Crystal  System  Theory  Remark  Result  experimental value
elementary step AlHBr2* → AlBr2* + H* at the Al/Sc-terminated (111) surface of Al3Sc  -  optB88-vdW//rev-vdW-DF2  this method puts whole depositions too far uphill  reaction energy (each species adsorbed separately) -0.23 eV  -
hexagonal ZrRuAs  r2SCAN structure  LAK  -  ballistic conductance per area (across the (0001) plane) 0.705 ×10¹⁵ S/m²; ballistic conductance per area (across the (10-10) plane) 0.280 ×10¹⁵ S/m²; ballistic conductance per area (across the (11-20) plane) 0.278 ×10¹⁵ S/m²; ballistic conductance per area (across the (10-11) plane) 0.616 ×10¹⁵ S/m²  -
complexation reaction [Ru(H2O)6]³⁺ + C3H5NO2S²⁻ = [Ru(C3H5NO2S)(H2O)3]⁺ + 3 H2O in water  ligand, in any protonation state: L-cysteinate  r2SCAN-D4/SMD//B3LYP-D4 with 12 explicit outer waters  the same calculation in ωB97M-V/SMD missed its lab check; the method's mean absolute error on like measurements is 1.9 log units  log10 of the binding constant at 25 °C 32.1  -
Y_ad on free-standing ML 2H-MoS2  -  r2SCAN+rVV10  the same atoms are lower as another defect; not checked against measurements  formation energy when neutral (from hcp Y) 1.62 eV  -
face-centered cubic Rh  -  r2SCAN meta-GGA  -  lattice constant a 3.8006 Å  a = 3.796 Å (fcc, 293 K, X-ray diffraction)
the gas-phase reaction Al(CH3CH(CH3)O)(N(CH3)2)2 → AlH(CH3CH(CH3)O)(N(CH3)2) + CH3NCH2  -  optB88-vdW//PBE0-D3(BJ)  not checked against measurements  reaction enthalpy at 298 K 151.1 kJ/mol  -
surface step Ir(CH2CHCHCH2)* + O* → Ir(CH2CHCCH2)* + OH* on the (211) face of iridium  -  rev-vdW-DF2  this method missed its lab check  activation barrier from the separately adsorbed reactants 1.87 eV  -
amorphous HfO2 sandwiched between TiN(001) electrodes with 5.2 additional O atoms/nm²  O atom (bonded to 2 Hf at 1.96 to 1.97 Å with an angle of 132°; 0.8 Å from the defect's centre; 2.8 Å into the amorphous HfO2 from the electrode's outer plane) at an O vacancy (2.1 Å into the amorphous HfO2 from the electrode's outer plane) in a stack  r2SCAN ΔSCF  atoms' shifts narrowly missed their lab check; one small model of the interface; the stack has a lower, rebuilt form; includes a wider rearrangement of the stack; atoms move off their sites; the oxide's binding energies are probably too high  core-level O 1s binding energy (from the Fermi level, calibrated to one measured line) 529.74 eV  -